Computed values

formula	space group	case	experiment	theory	remark	result
diplatinum silicide (Pt2Si)	I4/mmm	uniaxial ε_[100] = +2.25%, ε⊥ = 0	-	DFT-PBEsol	-	electron-phonon coupling constant λ 0.283; electrons' mean free path at 300 K 33.08 nm
L12 zirconium trialuminide	-	-	-	DFT-r2SCAN	-	electron-phonon coupling constant λ 0.404; electrons' mean free path at 300 K 10.13 nm
ordered PtGe0.5Si0.5	Pmm2	in the unit cell of Ni2GeSi	-	DFT-PBEsol	-	electron-phonon coupling constant λ 0.126; electrons' mean free path at 300 K 40.26 nm
ZrWAlC	P-6m2	-	-	DFT-r2SCAN	doubtful: the k-mesh, or the interpolation on it, may be too coarse	electron-phonon coupling constant λ 1.003
platinum (Pt)	-	-	electron–phonon coupling constant 0.6 (empirical, from tunnelling, Tc and specific heat)	DFT-r2SCAN	doubtful	electron-phonon coupling constant λ 0.691
zirconium monosulfide (ZrS)	P4/nmm	applied [100]–[001] shear of +4.5%	-	DFT-PBEsol	-	electron-phonon coupling constant λ 1.219; electrons' mean free path at 300 K 2.886 nm
α-tantalum metal	-	-	electron–phonon coupling constant 0.65 (empirical value)	DFT-PBEsol	doubtful	electron-phonon coupling constant λ 0.946
NbMoN2	Pmm2	-	-	DFT-r2SCAN	-	electron-phonon coupling constant λ 0.552; electrons' mean free path at 300 K 5.807 nm
gold (Au)	-	-	electron–phonon coupling constant 0.13 (femtosecond pump-probe reflectivity)	DFT-r2SCAN	-	electron-phonon coupling constant λ 0.207; electrons' mean free path at 300 K 30.55 nm
B2 IrAl	Pm-3m	-	-	DFT-PBEsol	-	electron-phonon coupling constant λ 0.102; electrons' mean free path at 300 K 111.5 nm
AlHfC2	P-6m2	-	-	DFT-r2SCAN	doubtful	electron-phonon coupling constant λ 0.802
body-centered cubic potassium metal	-	-1.6% isotropic strain within the (110) plane	unstrained K (Im-3m): electron–phonon coupling constant 0.13 (recommended thermodynamic lambda)	DFT-PBEsol	-	electron-phonon coupling constant λ 0.117; electrons' mean free path at 300 K 40.84 nm